Simulation summary

formula  symmetry  case  theory  remark  result
3C-silicon carbide  F-43m, No. 216  Cl dopant on a C site, 3C polytype, charge +2, spin 1/2, about Td symmetry, nucleus: C with 4 Si at 1.87 to 1.89 Å, 3.57 Å from the atom with the most spin, mean of 6 alike  PBEsol on HSE06 geometries  the cell is far too small for this state  ¹³C isotropic hyperfine parameter a_iso 18.3 MHz; ¹³C anisotropic hyperfine parameter b (A∥ = a + 2b) -0.03 MHz; Voronoi spin population of the atom 0.003 electrons
m-hafnium oxide  -  Si dopant on a Hf site adjacent to a native O interstitial, net charge -2, oxygen site of coordination number 3, defect symmetry C1  r2SCAN  -  mean Si–O distance (defect Si to 4 O neighbours) 1.661 angstrom; mean O–Hf distance (defect O to 2 Hf neighbours) 2.057 angstrom; total spin moment m_spin 0 μ_B
oxygen vacancy near the Al2O3/Al0.25Ga0.75N(0001) interface  -  2.9 Å into amorphous Al2O3 from interface 2 (N face, (000-1), of Al0.25Ga0.75N), site bonded to 3 Al  HISS  one site in one model; shallow levels aren't counted; includes a wider rearrangement of the stack; a lower structure may be missing  stable charge state at the VBM of Al0.25Ga0.75N 2 e; q(EF = E_CBM), Al0.25Ga0.75N 0.00 e
a-SiO2 terminated by OH at an areal density of 4.1 nm⁻²  -  band of the antisymmetric Si-O stretch of O bonded to two Si (the lower in wavenumber of 2 such; one mode per cell) at the reacting site after the step O-H* + O-SiH3* → (O)2SiH2* + H2 (earlier: SiH3(NiPr2) binds at O-H and loses NiPr2 as HNiPr2), computational cell 1.5 nm² in area  r2SCAN+rVV10  not checked against measurements; one small patch, and a learned potential made the glass; the product may have lower forms  IR intensity per cell with the field normal to the surface 11 km/mol